r2SCAN+rVV10 run on clean amorphous Al2O3 surface, P atom (bonded to 3 H, and to Al of the surface) of intact adsorbed PH3, areal coverage of 0.90 per square nanometer (remark: one small patch, and a learned potential made the glass) finished: smallest bonded P–H distance = 1.40 angstrom, longest P–H bond length = 1.41 angstrom, interatomic distance of the P-Al bond (adsorbate to substrate) = 2.59 angstrom, height above the topmost non-hydrogen atom of the adsorbate-free surface = 0.8 angstrom